Within PET-MAD-S 1.6 (machine-learned potential), SrS3 (strontium trisulfide) in Pc, no. 7 is found to have a modulus of rigidity (Hill average) of 12.81 GPa, a Hill Young's modulus EH of 34.23 GPa, a Γ-point frequency of the computational cell's topmost phonon branch of 473.4 cm-1, an isotropic Poisson ratio (VRH) of 0.336, a polycrystalline longitudinal elastic wave velocity vl of 4.140 km s⁻¹ and a polycrystalline transverse sound velocity of 2.058 km s⁻¹.